| formula | space group | method | ΔH_mix relative to SnC (F-43m) and SnGe (F-43m) [meV atom⁻¹] |
|---|---|---|---|
| Sn2GeC | P-4m2 | PET-OMAD-S (machine-learned potential) | 194.1 |